Calculated properties

| Crystal | Space group | Case | Theory | Remark | Formation energy [eV] |
|---|---|---|---|---|---|
| ordered Ge$_{0.0625}$Si$_{0.9375}$ | R3 | neutral silicon vacancy (VSi) (site 1 of 7), 32-atom cell, Si-rich | HSE06 | doubtful: it includes the strain energy of another functional's geometry | 2.6 |
| RuCu$_{3}$Zn$_{4}$ | P4/mmm | neutral zinc vacancy (VZn), 32-atom cell, from the pure elements | PBEsol | - | 1.6 |
| Ga6AlAs6Sb | R3m | neutral As vacancy (site 5 of 6), 42-atom cell, from the pure elements | r²SCAN | - | 3.7 |
| SrPtNiGa$_{2}$ | P4/nmm | neutral nickel vacancy (VNi), 30-atom cell, from the pure elements | HSE06 | doubtful: it includes the strain energy of another functional's geometry | 0.5 |
| SrLa2AlO | P4/mmm | neutral La vacancy, 30-atom cell, from the pure elements | r²SCAN+D3(BJ)-ATM | - | 1.2 |
| Sr$_{3}$Gd$_{4}$O$_{9}$ | R3 | neutral gadolinium vacancy (VGd) (site 4 of 4), 32-atom cell, from the pure elements | HSE06 | doubtful: it includes the strain energy of another functional's geometry | 13.5 |
| YMnPt$_{6}$ | P4/mmm | neutral hydrogen interstitial (H$_{\mathrm{i}}$), 32-atom cell, from the pure elements | r²SCAN | doubtful: it includes the strain energy of another functional's geometry | 0.3 |
| ordered Sn$_{0.5}$Si$_{1.5}$GeC | P3m1 | neutral tin vacancy (VSn) (site 2 of 2), 48-atom cell, from the pure elements | PET-OMat-S (machine-learned potential) | - | 0.8 |
| Ba2Au6Ge3 | P31m | neutral Ge vacancy, 33-atom cell, from the pure elements | TM | doubtful: it includes the strain energy of another functional's geometry | 0.9 |
| ordered In$_{0.5}$Ga$_{0.25}$Al$_{0.25}$P | Amm2 | neutral native gallium interstitial (Ga$_{\mathrm{i}}$), 32-atom cell, from the pure elements | LDA | doubtful: it includes the strain energy of another functional's geometry | 2.8 |
| PtPdCu$_{6}$ | P4/mmm | neutral copper vacancy (VCu) (next to 8 Cu, 2 Pd and 2 Pt), 32-atom cell, from the pure elements | SevenNet-l3i5 (machine-learned potential) | - | 1.1 |
| Pb$_{2}$SnSeTe$_{2}$ | P3m1 | neutral selenium on the tin site (SeSn), 24-atom cell, from the pure elements | rSCAN | doubtful: it includes the strain energy of another functional's geometry | 1.9 |
| CoAl$_{6}$Ge$_{2}$ | P31m | neutral aluminum vacancy (VAl) (10-fold site), 27-atom cell, from the pure elements | PBEsol | doubtful | 1.3 |
| BaPb$_{2}$Ti$_{3}$O$_{9}$ | Pm | neutral barium on the lead site (BaPb) (site 1 of 2), 30-atom cell, from the pure elements | PBEsol | - | -4.2 |
| Zr$_{7}$CrN$_{8}$ | R$\bar{3}$m | neutral chromium on the zirconium site (CrZr) (site 1 of 4), 48-atom cell, from the pure elements | r²SCAN | - | 2.9 |
| ScCoTiSi$_{2}$ | C2/m | neutral scandium on the titanium site (ScTi), 30-atom cell, from the pure elements | r²SCAN | - | -0.1 |